Task: estimate the an optimally tuned hybrid (PBE-based, with a spin-orbit correction) result for ZrO₂ [P4₂/nmc].
Answer: calculated smallest vertical gap minus fundamental gap at the optimally tuned hybrid level 0.08 eV

Task: estimate the r2SCAN+U result for NaTi₂O₄ [P2₁/m].
Answer: calculated smallest direct gap 0.68 eV

Task: estimate the DFT-PBE result for spinel MgIn₂O₄.
Answer: bulk modulus B0 130 GPa

Q: What does hybrid DFT (HSE06) give for LiLu3O5 [Cmcm]?
A: The formation energy from the elements is -3.26 eV/atom.

Q: What does DFT-PBE give for Ga₂AlS₃Cl₃ [Pmn2₁]?
A: The calculated band gap Eg is 3.24 eV.

Task: estimate the DFT (r2SCAN) result for KHf₂N₃ [I4/mmm].
Answer: total magnetic moment per atom 0.00 μB per atom

Q: What does hybrid DFT (HSE06) give for Hf₄Ta₂O₁₃ [Ima2]?
A: The formation energy from the elements is -3.35 eV/atom.

Task: estimate the DFT (r2SCAN) result for ThPaO₂Cl₅ [Cmcm] (ISPIN = 1).
Answer: calculated smallest direct gap 3.29 eV